Computed values

crystal; space group; system; functional; result
w-boron nitride; -; ε = -2.4% along [11-20], all other strain components zero; PET-OMAD-S (machine-learned potential); "energy relative to the unstrained structure 9.561 meV/atom; tension-positive uniaxial stress -22.23 GPa"
chalcopyrite copper aluminium disulphide; I-42d; uniaxially strained by -1% along [001]; DFT-LDA; "energy relative to the unstrained structure 0.339 meV/atom; tension-positive uniaxial stress -0.609 GPa"
Ga4TeSe3; P3m1; +2.4% biaxial strain in the (0001) plane; PBE+D3(BJ); "energy relative to the unstrained structure 8.764 meV/atom; mean in-plane stress (negative in compression) 2.113 GPa"
CuGaBr4 (copper gallium bromide); -; freestanding sheet, biaxial strain ε_∥ = +4%; DFT (PBEsol); "energy relative to the unstrained structure 17.97 meV/atom; average in-plane stress σ_2D (+ tensile, − compressive) 1.674 N/m"
Cu2O; Pn-3m; +1.2% biaxial strain in the (110) plane; MACE-MPA-0 (machine-learned potential); "energy relative to the unstrained structure 0.519 meV/atom; mean in-plane stress (negative in compression) 0.521 GPa"
Mn2Co4GeSb; R-3m; -3% biaxial strain in the (0001) plane, other dimensions held; PET-OMat-S (machine-learned potential); "energy relative to the unstrained structure 32.20 meV/atom; mean in-plane stress (negative in compression) -14.66 GPa"
ScSbSeTe2; -; freestanding sheet, biaxial strain ε_∥ = +1.2%; DFT (PBEsol); "energy relative to the unstrained structure 1.835 meV/atom; average in-plane stress σ_2D (+ tensile, − compressive) 0.955 N/m"
W3MoS8 (tungsten molybdenum sulfide); P-6m2; +2.25% (0001) biaxial strain; CHGNet 0.3.0+D3(BJ) (machine-learned potential); "energy relative to the unstrained structure 12.00 meV/atom; mean in-plane stress (negative in compression) 4.611 GPa"
InAlSb2 (indium aluminum antimonide); P-4m2; -0.75% (001) biaxial strain; DFT (r2SCAN); "energy relative to the unstrained structure 0.847 meV/atom; mean in-plane stress (negative in compression) -0.574 GPa"
LuBa2Cu3O6 (lutetium barium copper oxide); P4/mmm; uniaxially strained by +1.6% along [001]; PW91; "energy relative to the unstrained structure 1.185 meV/atom; tension-positive uniaxial stress 1.524 GPa"
Sc4InN5; C2/m; -1.5% uniaxial strain along [010], other dimensions held; PET-MAD-S 1.6 (machine-learned potential); "energy relative to the unstrained structure 3.349 meV/atom; tension-positive uniaxial stress -6.281 GPa"
Li2Ag2Sn2Sb3As; Fmm2; -2.4% (100) biaxial strain; PET-OMat-S (machine-learned potential); "energy relative to the unstrained structure 6.002 meV/atom; mean in-plane stress (negative in compression) -1.519 GPa"